Calculated properties

* Cs2CuNbTe4 [Fddd]: Boltzmann equation in r2SCAN wave-like tunneling fraction of the lattice thermal conductivity at 300 K from the Boltzmann transport equation with r2SCAN 19.73 %, ratio of largest to smallest principal lattice thermal conductivity at 300 K from the phonon Boltzmann equation at the r²SCAN level 4.04, smallest eigenvalue of the κL tensor at 300 K (r2SCAN-BTE) 0.20 W/(m·K), average relative linewidth ⟨Γ/ω⟩ at 300 K from the r2SCAN phonon Boltzmann equation 5.89 %, mean phonon thermal conductivity at 300 K calculated with the r2SCAN functional 0.44 W/(m·K)
* HgCd2ZnSb4 [Pc, #7]: Boltzmann equation in r2SCAN wave-like tunneling fraction of the lattice thermal conductivity at 300 K from the Boltzmann transport equation with r2SCAN 37.33 %, ratio of largest to smallest principal lattice thermal conductivity at 300 K from the phonon Boltzmann equation at the r²SCAN level 1.32, smallest eigenvalue of the κL tensor at 300 K (r2SCAN-BTE) 0.31 W/(m·K), average relative linewidth ⟨Γ/ω⟩ at 300 K from the r2SCAN phonon Boltzmann equation 6.81 %, κl,avg (300 K, phonon BTE, r2SCAN) 0.38 W/(m·K)